Calculated properties

Task: estimate the PBE+D3(BJ) result for NbCl5 (space group #71).
Answer: enthalpy of formation -0.94 eV/atom
As measured, NbCl5 (C2/m) has a formation enthalpy of -797.1 kJ/mol, or -1.377 eV/atom (298 K).